We ran HSE12s on SrPdCuZn in R3m and found that its volume per atom is 22.1 Å3/atom.

We ran BEEF-vdW on SnGe10C3 in Imm2 (remark: doubtful: it includes the strain energy of another functional's geometry) and found that its ΔEf is 0.67 eV/atom.

We ran r²SCAN on Cs3RbOI2 in Immm ((001) in-plane biaxial strain of +2%) and found that its strain energy per atom is 2.615 meV per atom and its average in-plane stress (tensile positive) is 0.472 GPa.

We ran r²SCAN on Sc6AlGaO in P4/nmm and found that its crystal density is 3.745 g/cm³, its avg. NN distance rNN is 2.385 Å, its lattice constant a is 6.210 Å and its c-axis length is 8.793 Å.

When titanium digermanide (TiGe2) in I4/mmm is calculated with r²SCAN, the ΔEf is -0.21 eV/atom.

When silver tantalate (AgTaO3) in Pm-3m (in the unit cell of KTaO3) is calculated with LDA (VWN), the orientationally averaged effective hole mass (harmonic average) is 1.598 m_e.

When LuSiO in R-3m is calculated with PBEsol, the volume per atom is 16.0 Å3/atom.

We ran PET-OMat-S (machine-learned potential) on LaInHgS3 in Cmcm and found that its incompressibility is 13 GPa.

When Ba2PtCu in R3m is calculated with r2SCAN+SOC, the N(E) within ~0.2 eV of EF is 0.844 states/eV per atom and the avg. Fermi velocity vF is 3.265 10⁵ m/s.

We ran rev-vdW-DF2 on CaTe in R-3m (remark: doubtful: the cell is unstable against strain in DFT) and found that its stiffness matrix element C11 is 39.85 GPa, its stiffness matrix element C12 is 36.05 GPa, its stiffness matrix element C13 is 1.06 GPa, its stiffness matrix element C33 is 11.06 GPa and its stiffness matrix element C44 is -3.03 GPa.

We ran PET-OMAD-S (machine-learned potential) on AuIn2 in Fm-3m and found that its incompressibility is 68 GPa.

When ordered Rb0.5Cs2.5As in P3m1 is calculated with PBEsol, the stiffness matrix element C33 is 27.57 GPa, the stiffness matrix element C44 is 3.14 GPa, the ν (Hill average) is 0.362, the polycrystalline longitudinal elastic wave velocity vl is 1.933 km/s, the polycrystalline shear wave velocity is 0.899 km/s and the elastic Debye temperature θD is 84.20 K.